{"compound": "antipolar Pbca phase of ZrO2 with Sb substituted on 6.25% of the cation sites and 1.56% of the O sites vacant for charge compensation", "system": "stress-free, one quasi-random Zr30Sb2O63 cell", "method": "r2SCAN", "remark": "not checked against measurements", "shortest edge of the pseudocubic cell [Å]": 5.056, "middle edge of the pseudocubic cell [Å]": 5.122, "longest edge of the pseudocubic cell [Å]": 5.290}
{"compound": "H-terminated Si(100)-(2×1), one H per dimer atom", "system": "etch step F2(g) → F (on a further Si) + F (on its neighbour Si), with the surface's Si-Si parted (the first reaction of F2 near the Si-Si dimer bond of (*Si)2(*SiH)SiH; doped with P; P in place of a subsurface Si, two bonds from the site), 1.18 nm² cell", "method": "RPBE//r²SCAN+rVV10", "remark": "not checked against measurements; the path was followed in a higher electronic state", "reaction energy (from the separated reactants to the product) [eV]": -5.35}